First-principles data

We ran PBEsol on Ag₂Ta₃ in I4/mmm, no. 139 (remark: without LO-TO splitting) and found that its highest-frequency Γ mode without LO–TO splitting is 184 1/cm. We ran r2SCAN on the (112̄0) facet of In₂S₃ in R3̄c, no. 167 (thickness t = 6.6 Å) and found that its surface formation energy is 0.51 J m-2. We ran r2SCAN+D3(BJ)-ATM on the point defect Nb(Ti)⁰ (site 4 of 5) in NbTi₅C₂N₄ in P3m1, no. 156 (48-atom supercell, elemental reference states) and found that its formation energy E_f is 1.49 eV. When the point defect v(Ga)⁰ in GaCaI₃ in C2/m, no. 12 (30-atom supercell, elemental reference states) is calculated with optB88-vdW (remark: doubtful: it includes the strain energy of another functional's geometry), the formation energy E_f is 1.30 eV. When the (010) surface of Zr2NiSi2 in C2/m (5.8 Å film) is calculated with r2SCAN, the work function Φ is 4.08 eV. When CuAgCo₂ in P3m1, no. 156 is calculated with PBEsol, the density of electronic states g(E) within roughly 0.4 eV on either side of the Fermi level is 0.775 states/eV per atom, the spin polarization P close to the Fermi level is -53.52 % and the largest local spin magnetic moment μ_spin is 1.713 Bohr magnetons. We ran r2SCAN on the (100) facet of ordered InP₀.₈As₀.₂ in I4̄, no. 82 (thickness t = 4.7 Å) and found that its average nearest-neighbour interatomic distance is 2.480 Å, its film thickness (nucleus to nucleus) is 3.928 Å and its minimum interatomic distance is 2.082 Å. When the point defect O(N) (site 2 of 4) in Hf₃Ti₄C₃N₄ in I4mm, no. 107 (with 25% oxygen) is calculated with PBEsol, the density of electronic states g(E) within roughly 0.4 eV on either side of the Fermi level is 0.334 states/eV per atom.